When HfSn2SiO8 (space group C2/m) is calculated with GGA-PBEsol, the electron band mass is 0.30 m₀.

We ran SevenNet-0 (machine-learned potential) on Ga3InNAs3 (space group Pm) (+3% biaxial strain in the (010) plane, other dimensions held) and found that its lowest ω_opt(Γ) (< 0 if imaginary) is -58.77 cm^-1.

We ran rigid-ion Morse (force field) on SnSc2GeO7 (space group Cm) (remark: doubtful: it relaxed to a cell whose proportions differ from the given one's by over 8%) and found that its cell volume per atom is 14 Å3/atom.

We ran r²SCAN on PbGe5 (space group P3m1) (remark: metallic, and in good metals electrons carry most of the heat; the lattice part leaves out scattering by electrons, so may be too high) and found that its lowest ω_opt(Γ) (< 0 if imaginary) is 36.89 cm^-1, its κ_l,avg (300 K) is 13.39 W/(m K), its lattice thermal conductivity perpendicular to the c axis at 300 K is 15.82 W/(m K) and its isotopically pure lattice thermal conductivity κ_pure at 300 K, averaged over x, y and z is 14.25 W/(m K).

We ran GGA-PBEsol on TiW2 (space group P-3m1) and found that its resistivity ρ at 300 K is 14 micro-ohm cm.

When PdBaO3 (space group P6_322) is calculated with GGA-PBEsol, the hole conductivity effective mass (directional harmonic mean) is 2.048 m₀, the G_H is 34.69 GPa, the E_Hill is 92.39 GPa, the single-crystal elastic constant C11 is 115.6 GPa and the single-crystal elastic constant C12 is 70.76 GPa.

When Ga2GeSe (space group I-42d) (at 8 GPa) is calculated with HSE, the cell length a is 5.547 Å, the lattice parameter c is 11.22 Å, the density ρ is 5.601 g/cm^3, the mean nearest-neighbour distance is 2.384 Å, the minimum first-shell coordination distance d_min of Se is 2.469 Å and the maximum first-shell bond length around selenium is 2.469 Å.

We ran GFN1-xTB (tight binding) on ordered In0.5Ga0.5N (space group P-4m2) (at 15 GPa) and found that its cell volume per atom is 13 Å3/atom.